Simulation summary

formula  space group  system  theory  remark  result
Si5GeSn4  I-4m2, tetragonal  Al_Si (site 3 of 3), 1 in 15  hybrid DFT (HSE06)  -  computed largest Eg near the Fermi energy 0.605 eV; computed E_LUMO − E_HOMO 0.000 eV
CaBi  P63/mmc  (10-10) surface, 8.4 Å film  SG4  doubtful  electron work function 2.8 eV
K2H6SnO6  R-3  neutral Sn vacancy, 60-atom cell  hybrid DFT (HSE06)  -  mean outward NN displacement Δr around the defect -0.119 Å; greatest distance moved by any host atom 2.073 Å
V8Al  I4/mmm, tetragonal  -  MACE-MPA-0 (machine-learned potential)  -  elastic tensor component C44 38.09 GPa; Poisson's ratio (Hill) 0.369; polycrystalline longitudinal sound velocity 6.032 km/s; polycrystalline transverse sound velocity 2.750 km/s; ΘD (elastic) 387.2 K
ZrReS4  -  sheet  DFT (r2SCAN)  -  DOS within ~0.4 eV of EF 0.411 states/eV per atom
Ga5Al2Sb7  Cm, monoclinic  In_Ga (site 5 of 5), 1 in 15  DFT (r2SCAN)  doubtful: it includes the strain energy of another functional's geometry  substitutional energy 0.1 eV
Ni3Sb (100) surface  I4/mmm, tetragonal  3.7 Å film  DFT (r2SCAN)  -  ⟨dNN⟩ 2.425 Å; film thickness measured between the outermost atomic centers 2.849 Å; shortest interatomic distance 2.351 Å
Mg2Cd3Te5  Cm, monoclinic  neutral V_Te (site 2 of 5), 30-atom cell, from the pure elements  PET-MAD-S 1.6 (machine-learned potential)  -  energy of formation 3.7 eV
Rb4Cl3Br  I4/mmm, tetragonal  Ba_Rb (next to 2 Br and 4 Cl), 1 in 16  hybrid DFT (HSE06)  doubtful: the k-mesh, or the interpolation on it, may be too coarse  computed largest Eg near the Fermi energy 5.346 eV; net μ_spin per cell 1 μ_B
RhCo (10-10) surface  P-3m1, trigonal  4.5 Å film  hybrid DFT (HSE06)  -  computed VBM–CBM gap 0.0 eV
IrSbS  Pca21  -  hybrid DFT (HSE06)  -  computed VBM–CBM gap 1.8 eV
AuAlS2  P2/c, monoclinic  -  hybrid DFT (HSE06)  -  computed lowest direct bandgap 2.205 eV